According to DFT-PBEsol, ordered Sc₀.₂₅Ga₀.₂₅Al₀.₅N (Pm) has a theoretical band gap Eg of 3.17 eV. According to PBE+SOC, Pd₆GeSi₂ (P-6) (-1% uniaxial deformation along [0001]) has a theoretical band gap Eg of 0.00 eV. At the DFT-PBEsol level, SrAg₂ZrSn₂ (R3m) (+1.6% equibiaxial strain in (0001), other strain components zero) shows a theoretical band gap Eg of 0.00 eV. At the DFT-PBE level, Zn2SSe (P63mc) shows a theoretical band gap Eg of 1.37 eV.